## hcp Ru asymmetric 64° GB (8 -9 1 12)/(3 2 -5 -18) with interstitial C, site ranked 44 of 106 by stability with a machine-learned interatomic potential (1 = most stable), 0.8 solute atoms/nm²
PBEsol results
remark: not checked against measurements
impurity segregation energy from the most stable site in the ruthenium bulk (negative if the impurity is bound): -0.74 eV